First-principles data

Calculations on Ru in an interstitial position in hafnon (HfSiO4) with r2SCAN yield a net atomic charge of Ru from Bader analysis, defect charge state -4 of -1.26 e.

With r2SCAN, we obtain for mode I cleavage on (110) in cubic AuAl2 (Fm-3m) (CaF2-type, interlayer spacing of 2.12 Å at the cleavage plane, mixed Au–Al termination on both faces) a cohesive stress at a rigid separation of 0.15 Å of 9.47 GPa, a cohesive stress at a rigid separation of 0.3 Å of 15.2 GPa, a cohesive stress at a rigid separation of 0.45 Å of 18.0 GPa, a cohesive stress at a rigid separation of 0.6 Å of 18.8 GPa, a cohesive stress at a rigid separation of 0.8 Å of 18.2 GPa and a cohesive stress at a rigid separation of 1.05 Å of 15.7 GPa.

Calculations on the aqueous conversion of [Zn(C3H3O4)(H2O)5]⁺ (octahedral, singlet, ligand bound by 1 carboxyl O, protonated at carboxyl O) to [Zn(C3H3O4)(H2O)4]⁺ (trigonal bipyramidal, singlet, ligand bound by 1 carboxyl O, protonated at carboxyl O) (balanced by liquid water; ligand, in any protonation state: malonate) with LC-ωPBE-D3(BJ)/SMD//B3LYP-D4 with no outer waters (remark: not checked against measurements) yield a Gibbs energy change under standard-state conditions at 25 °C of 1.6 kJ mol⁻¹.

Calculations on a Cl atom (bonded to Al and 2 Ru of the surface) of reacted HfCl4 (split into Cl3Hf (on Al and Ru) and Cl (on Al and Ru)) on bare RuAl(110) (coverage 1.00 per nm²) with r2SCAN+rVV10 (remark: other products may be lower) yield a r(Cl_ads–Al_surf) of 2.40 angstrom, a min. Cl-Ru bond length (to surface) of 2.48 angstrom, a d_max(Cl–Ru_surf) of 2.49 angstrom and a vertical offset Δz from the highest non-H atom of the pre-adsorption surface of 1.9 angstrom.

With r2SCAN+rVV10, we obtain for the 4-formula-unit SrTiO3 perovskite supercell with 1 Hf substituted for Ti ((110)-oriented film under +2% biaxial strain, space group P1, pseudocubic setting with a ≤ b) (remark: this method missed its lab check; for one orientation of the dopants; the cell is polar, so this may be a frozen ferroelectric's response; r2SCAN+rVV10 missed a lab check of how strain shifts anatase's soft mode; omits the quantum motion that keeps real SrTiO3 non-polar) a wavenumber of the soft transverse optical phonon polarised along a of 160 cm⁻¹, a frequency of the b-polarised soft phonon of 43 cm⁻¹, a soft-mode frequency (E ∥ c) of 160 cm⁻¹, a soft-mode fraction of the ionic dielectric tensor component ε_ion,aa of 0.12, a relative contribution of the soft mode to the lattice dielectric constant along b of 0.18 and a Δε_soft/ε_ion along c of 0.17.

With PBEsol on rescaled r2SCAN geometries, we obtain for an isolated 0.75 nm thick (101) slab of tetragonal CuAl2 (I4/mcm) (12 atomic layers, Al termination top and bottom, bulk-truncated d12(Al–Cu) = 0.34 Å) (remark: this method missed its lab check on elements' work functions) a work function Φ of 4.54 eV.

Calculations on one H sitting in an O vacancy of amorphous In-Ga oxide having In:Ga = 1:1 with HSE06 (relaxed in HSE06) (remark: a learned potential made the glass; not checked against measurements) yield a site-to-site standard deviation of the H incorporation energy into the vacancy from H2 gas, per H, q = 0 (empty) and q = +1 (filled), EF at the CBM of 0.42 eV and a site-to-site standard deviation of the H incorporation energy into the vacancy from H2 gas, per H, q = +2 (empty) and q = +1 (filled), EF at the CBM of 0.49 eV.

Calculations on a freestanding HfO2 membrane with (111) faces and 5 cation layers, derived from the polar oIII polymorph (Pca2_1) (top and bottom surfaces each with 5 adsorbed H2O per 45 Å² cell, polar direction c) with one-shot HSE06 on r2SCAN+rVV10 orbitals and geometries (remark: not checked against measurements; some molecules are loosely bound and turn easily; sensitive to the arrangement of H) yield a change in ionization potential relative to the bare film (from the bulk VBM, averaged over both surfaces) of -0.67 eV.

Calculations on decomposition of adsorbed CCHCH2CCCHCHC to adsorbed CCH2CHC and adsorbed CCHCHC on the Ir(111) surface with RPBE//rev-vdW-DF2 (remark: not checked against measurements) yield an energy of reaction with all species adsorbed separately of 0.07 eV.

With PBEsol, we obtain for O at the Ir(111)/α-Al2O3(0001) coincidence interface with Al-terminated α-Al2O3 (interfacial solute density of one atom per 0.77 nm², 3:1 surface cells in coincidence at 30°, Al2O3 side strained by -1.1% and -1.1%) (remark: not checked against measurements; an idealized interface, with no sites tried inside the Al2O3; the cell's two interfaces act on each other across the thin layer) a solute segregation energy to the lowest-energy site from a substitutional site in bulk Ir (negative if bound) of -1.86 eV.

With DD-PBE0, we obtain for V_O defect in amorphous In-Ga oxide, In/Ga = 3/1 (realization no. 8 of the 180-atom cell, electron chemical potential at the CBM, atomic reference ½O2) (remark: a learned potential made the glass; not checked against measurements) a formation energy of the most favorable site in the 0 charge state of 2.29 eV.

Calculations on the reaction O-H* + Mo(NMe2)4 → O-Mo(NMe2)3* + HNMe2 (Mo(NMe2)4 = tetrakis(dimethylamido)molybdenum) at a full inhibitor layer of acetylacetone (enol) (bound by Hacac + OH* → C5H7O2* + H2O; 3.6 per nm²) on OH-terminated amorphous Al2O3 (7.2 OH nm⁻²) (surface cell area 1.11 nm²) with r2SCAN+rVV10 (remark: not checked against measurements; a surface atom is drawn up, over an unknown barrier; an unconfirmed saddle; one patch of a glass that a learned potential made; the slab has a lower form) yield a transition-state energy relative to the separated reactants of 2.57 eV, a barrier height measured from the adsorbed state of 3.21 eV and a TS energy on the inhibited surface relative to that on the uninhibited surface, each at its best site of 3.72 eV.